Simulation summary

[RPBE] diffusion of the pair of substitutional Ru and a vacancy on Rh sites along the Σ3 (111)[1-10] symmetric tilt grain boundary in CsCl-type RhAl (remark: not checked against measurements): E_seg relative to the same defect in bulk RhAl (negative = bound) = -0.01 eV